Calculated properties

## Cs2Rb2Cd4Sb3As (I4mm)
DFT-r2SCAN results
incompressibility: 20 GPa

## Y3InIr4O14 (R-3m)
DFT-r2SCAN results
incompressibility: 218 GPa

## MoRh8 (I4/mmm)
MACE-MPA-0 (machine-learned potential) results
incompressibility: 276 GPa

## Cs2AuP (Cmcm)
DFT-r2SCAN results
incompressibility: 19 GPa

## Al5GaN5P (R3)
PET-OMat-S+D3(BJ) (machine-learned potential) results
incompressibility: 164 GPa

## AsP3 (P-1)
rVV10 results
incompressibility: 33 GPa

## Co4CuSe8 (F-43m)
MACE-MPA-0 (machine-learned potential) results
incompressibility: 61 GPa

## BeZnCd4Te6 (Cm)
PET-MAD-S 1.6 (machine-learned potential) results
incompressibility: 42 GPa

## Ti2MnRh2AuAlGa (I2_12_12_1)
PET-OMat-S (machine-learned potential) results
incompressibility: 173 GPa

## ordered ScZr0.5Ti1.5NbC4 (C2/m)
PET-OMAD-S (machine-learned potential) results
incompressibility: 243 GPa

## Ba3Ni2O6 (I4/mmm)
DFT-PBEsol results
incompressibility: 110 GPa

## Dy2IrRu3Si4 (C222)
PET-OMat-S (machine-learned potential) results
incompressibility: 161 GPa

## PdAu3Sn6 (P3m1)
DFT-PBEsol results
incompressibility: 86 GPa

## HfTi2Zn3 (P4/mmm)
DFT-PBEsol results
incompressibility: 126 GPa

## TiP4 (Cmmm)
DFT-HSE06 results
incompressibility: 113 GPa

## Sc4N2Se3 (C2/m)
PET-OMAD-S (machine-learned potential) results
incompressibility: 84 GPa

## Zr2MoGe6 (C222)
PET-OMAD-S (machine-learned potential) results
incompressibility: 129 GPa

## TlMnVCl6 (P312)
DFT-PBEsol results
incompressibility: 22 GPa

## Mg6Y2Zr (P6/mmm)
WC results
incompressibility: 47 GPa

## W2BC2 (Imm2)
PET-MAD-S 1.6 (machine-learned potential) results
incompressibility: 339 GPa

## KScRu2O6 (Imm2)
DFT-PBEsol results
remark: doubtful
incompressibility: 194 GPa

## Nb2V2B3 (C2/m)
DFT-PBEsol results
incompressibility: 196 GPa

## In3Bi3TeSe5 (Cm)
DFT-r2SCAN results
incompressibility: 23 GPa

## Pb3Zn2S2Te3 (Cm)
DFT-PBEsol results
incompressibility: 25 GPa

## L12 Fe3Ga (Pm-3m)
DFT-r2SCAN results
incompressibility: 172 GPa

## ZrTe2 (C2/m)
DFT-PBEsol results
incompressibility: 71 GPa

## BaPtTe (P6_3/mmc)
SevenNet-l3i5 (machine-learned potential) results
incompressibility: 60 GPa

## ordered LaRuSn0.25Ge0.25Si0.5 (I4mm)
MACE-MPA-0 (machine-learned potential) results
incompressibility: 55 GPa

## Sc2HfRu3 (P4/mmm)
MACE-MPA-0 (machine-learned potential) results
incompressibility: 154 GPa

## K2NaBP2 (C2/m)
MACE-MPA-0 (machine-learned potential) results
incompressibility: 22 GPa

## Al3Sc6In2GaN12 (P-1)
PET-OMat-S (machine-learned potential) results
incompressibility: 201 GPa

## FePt6 (Immm)
SevenNet-0 (machine-learned potential) results
remark: doubtful: it relaxed to a cell whose proportions differ from the given one's by over 8%
incompressibility: 222 GPa